First-principles data

Ir2PbB2 (space group I4/mmm)
functional: LDA
remark: doubtful
D(E) averaged from about 0.2 eV below to about 0.2 eV above EF: 0.483 states/eV per atom

Hf₂Al (space group No. 139)
functional: rev-vdW-DF2
D(E) averaged from about 0.2 eV below to about 0.2 eV above EF: 0.426 states/eV per atom
average electron speed at the Fermi level: 5.402 10⁵ m/s

PdRu₅Ge₃ (space group No. 38)
functional: SCAN+rVV10
D(E) averaged from about 0.2 eV below to about 0.2 eV above EF: 0.790 states/eV per atom

ZrMo₃ (space group No. 225)
functional: r2SCAN
D(E) averaged from about 0.2 eV below to about 0.2 eV above EF: 0.787 states/eV per atom
average electron speed at the Fermi level: 6.244 10⁵ m/s
VRH shear modulus G: 63.16 GPa
Young's modulus (Voigt–Reuss–Hill average): 172.5 GPa
elastic stiffness coefficient c11: 356.6 GPa
elastic stiffness coefficient c12: 141.9 GPa

V₂WSi₆ (space group No. 21), +1% [001] uniaxial strain
functional: r2SCAN+SOC
D(E) averaged from about 0.2 eV below to about 0.2 eV above EF: 0.448 states/eV per atom
strain energy per atom: 1.783 meV/atom
uniaxial tensile stress (negative in compression): 4.076 GPa

TiPd₃ (space group No. 59)
functional: revTPSS
D(E) averaged from about 0.2 eV below to about 0.2 eV above EF: 0.489 states/eV per atom

SnAu (space group No. 221)
functional: HSE06
D(E) averaged from about 0.2 eV below to about 0.2 eV above EF: 0.362 states/eV per atom
average electron speed at the Fermi level: 14.86 10⁵ m/s
relative energy E_rel (reference: P63/mmc structure): 182.2 meV/atom

BaRu₂Ga₅ (space group No. 71)
functional: LDA
D(E) averaged from about 0.2 eV below to about 0.2 eV above EF: 0.555 states/eV per atom

SrIr₂P₂ (space group No. 139), +3% [110] uniaxial strain
functional: r2SCAN
D(E) averaged from about 0.2 eV below to about 0.2 eV above EF: 0.400 states/eV per atom
strain energy per atom: 13.48 meV/atom
uniaxial tensile stress (negative in compression): 7.322 GPa

Nb₅Ru (space group No. 123), -2% (001) biaxial strain
functional: SCAN+rVV10
D(E) averaged from about 0.2 eV below to about 0.2 eV above EF: 0.703 states/eV per atom

In₄NAsBi₂ (space group No. 156)
functional: BEEF-vdW
D(E) averaged from about 0.2 eV below to about 0.2 eV above EF: 0.326 states/eV per atom

TiPtNi₂Si₄ (space group No. 6)
functional: LAK
D(E) averaged from about 0.2 eV below to about 0.2 eV above EF: 0.494 states/eV per atom